Computed values

| Compound | Space group | Functional | Result |
|---|---|---|---|
| Hf2Ga5 | No. 127 | r2SCAN | dNN(Ga–Ga) 2.80 angstrom; shortest Hf–Ga distance 2.82 angstrom |
| Rb3SnBr7 | No. 8 | r2SCAN+rVV10 | shortest Sn–Br distance 2.60 angstrom; shortest Rb–Br distance 3.35 angstrom |
| La2YAl3 | No. 65 | r2SCAN | shortest Y–Al distance 3.10 angstrom; shortest La–Al distance 3.17 angstrom |
| ScHfPt6 | No. 123 | r2SCAN | shortest Hf–Pt distance 2.82 angstrom; dNN(Pt–Pt) 2.82 angstrom; shortest Sc–Pt distance 2.82 angstrom |
| SrIr6In6 | No. 71 | r2SCAN | shortest Ir–In distance 2.74 angstrom; dNN(In–In) 2.88 angstrom; shortest Sr–In distance 3.05 angstrom |
| Sc2ZrAu2 | P4/mbm | r2SCAN | shortest Sc–Au distance 2.80 angstrom; shortest Zr–Au distance 3.04 angstrom |
| CePuCl6 | No. 174 | r2SCAN+U | shortest Pu–Cl distance 2.90 angstrom; shortest Ce–Cl distance 2.92 angstrom |
| Ba2IrPtGe | No. 129 | r2SCAN | shortest Ir–Ge distance 2.50 angstrom; shortest Ba–Pt distance 3.08 angstrom |
| Fe3CuSb12 | R-3 | r2SCAN | shortest Fe–Sb distance 2.53 angstrom; shortest Cu–Sb distance 2.65 angstrom |
| Cu2TiSn | No. 123 | r2SCAN | shortest Cu–Sn distance 2.79 angstrom; shortest Cu–Ti distance 2.79 angstrom |
| Ca2SCl2 | No. 166 | r2SCAN+rVV10 | shortest Ca–Cl distance 2.73 angstrom; shortest Ca–S distance 2.85 angstrom |
| CsKNi2Cl8 | R-3 | r2SCAN+U+rVV10 | shortest Ni–Cl distance 2.15 angstrom; shortest K–Cl distance 3.12 angstrom; shortest Cs–Cl distance 3.54 angstrom |
| La2MgRh4Bi3 | No. 115 | r2SCAN | shortest Rh–Bi distance 2.64 angstrom; shortest Mg–Rh distance 2.72 angstrom; shortest La–Rh distance 3.36 angstrom |
| Sr4CuRh2O9 | No. 5 | r2SCAN+U | shortest Rh–O distance 1.89 angstrom; shortest Cu–O distance 1.95 angstrom; shortest Sr–O distance 2.43 angstrom |
| BaSr2In2O6 | No. 139 | r2SCAN | shortest In–O distance 2.05 angstrom; shortest Sr–O distance 2.35 angstrom; shortest Ba–O distance 2.77 angstrom |
| Ta14WIr | No. 65 | r2SCAN | shortest Ta–W distance 2.77 angstrom; shortest Ta–Ir distance 2.78 angstrom; dNN(Ta–Ta) 2.83 angstrom |